Calculated properties

m-phase HfO2 (P21/c) with a titanium content of 6.25% of all cations (clamped to the polar phase's (001) plane at 0% biaxial strain, in its own lowest orientation, one quasi-random Hf30Ti2O64 cell) was studied in LDA (remark: not checked against measurements), where its tr(ε^S)/3 (static, relative) equals 18.6, its static permittivity normal to the film at fixed strain, with its long axis along the film's normal and its twofold axis in the film's plane equals 15.1, its ε∞ (mean) equals 5.16, its lowest principal static κ at fixed strain equals 14.8, its intermediate principal static dielectric constant (strain-clamped) equals 19.9 and its largest eigenvalue of the static dielectric tensor at fixed strain equals 21.0.